r2SCAN ΔSCF on r2SCAN+rVV10 geometries predicts that a Si atom (bonded to 2 H and 2 I) of intact adsorbed SiH2I2 on Si₀.₅Ge₀.₅(100)-p(2×2) (clean, asymmetric-dimer model) (surface concentration Γ = 0.82 nm⁻²) (remark: its lab check passed, but had no case like this; one random arrangement of the alloy; at best metastable, as a reacted form is lower) has a Si 2p3/2 initial-state shift vs. the substrate line of 1.87 eV. r2SCAN ΔSCF on r2SCAN+rVV10 geometries predicts that a surface Si atom (bonded to O and N, and to 2 O of the adsorbate; 1.6 Å below the adsorbate-free surface's top heavy atom) beside reacted RuO4 (turned into H2NO4Ru (with NH2 from the slab, on Si)) on amorphous Si₂N₂O with surface densities of 1.7 NH₂, 3.4 OH and 3.4 NH per nm² (surface concentration Γ = 0.85 nm⁻²) (remark: its lab check passed, but had no case like this; one small patch, and a learned potential made the glass; the surface is metastable, as it has a lower form; other products may be lower) has a Si 2p3/2 initial-state shift vs. the substrate line of 0.26 eV.